a (001)-oriented monoclinic ZnCaAs surface (C2/m) (12.7 Å thick) was studied in r²SCAN+SOC (remark: doubtful: it includes the strain energy of another functional's geometry), where its surface energy equals 0.49 J/m².
a (101)-oriented tetragonal Ru2Ta surface (I4_1/amd) (7.6 Å thick) was studied in r²SCAN+SOC, where its density of states within about 0.2 eV of the Fermi level equals 1.004 states/eV per atom.
Within HSE06, a neutral I-on-vanadium antisite (I_V) in a sheet of VMgI4 (36 atoms/cell) is found to have an electron affinity of 5.09 eV.
Within HSE06, a film, in (100) orientation, of Al2BP3 (~7 Å thick, indexed on the ordered crystal's axes) is found to have an electron affinity of 4.47 eV.
rhombohedral SnPb3MgS5 (R3m) was studied in SCAN, where its hole mass (harmonic mean over directions) equals 0.182 m_e.
A Zr dopant on a Hg site (Zr_Hg) in beta-HgS (F-43m) (dopant: Zr, 12.5%) was studied in PBEsol, where its calculated gap between filled and empty levels equals 0.000 eV.
Li substituting for Cu (site 5 of 5) in NiCu8Al3 (C2) (1 in 32) was studied in PET-OMAD-S (machine-learned potential), where its substitution energy equals 0.07 eV.
a (110)-oriented tetragonal Zn4FeSc5 surface (P4/mmm) (4.6 Å thick) was studied in PBEsol, where its mean distance to the nearest neighbour equals 2.624 Å, its distance between the film's outermost nuclei equals 3.039 Å and its shortest distance between two atoms equals 2.259 Å.
Within r²SCAN, orthorhombic WNbTi8N10 (Cmmm) is found to have a volume of 9.7 Å³ per atom.
a (110)-oriented cubic RhAgCs2F6 surface (Fm-3m) (9.3 Å thick) was studied in PBEsol, where its ionization potential equals 4.98 eV.
A Ge dopant on an Al site (Ge_Al) in cubic Al2Y6O (Fm-3m) (dopant: Ge, 12.5%) was studied in r²SCAN, where its lattice constant a equals 9.548 Å, its mean distance from the doped site to its 12 nearest neighbours equals 3.365 Å and its change in volume per atom equals -0.527 %.
Within HSE12, a neutral N vacancy (V_N) (4-fold site) in tetragonal Hf4N5 (I4/m) (36 atoms/cell) is found to have a density of states within about 0.4 eV of the Fermi level of 0.179 states/eV per atom.
tetragonal NiCo4Fe5 (P4/m) was studied in PBEsol+DMFT, where its largest lasting moment of a d shell in the paramagnet equals 2.421 μB and its largest instantaneous moment of a d shell equals 2.682 μB.
rhombohedral Nb2TaSe3 (R32) was studied in rVV10, where its density of states within about 0.4 eV of the Fermi level equals 0.796 states/eV per atom.
Within TM, a neutral Pt vacancy (V_Pt) (next to 11 Pt and 1 Te) in tetragonal Pt8Te (I4/mmm) (27 atoms/cell) is found to have a density of states within about 0.4 eV of the Fermi level of 0.935 states/eV per atom.
The (110) surface of TiMnRuAl (F-43m) (8.4 Å film) was studied in WC (remark: doubtful: it includes the strain energy of another functional's geometry), where its surface energy equals 2.48 J/m².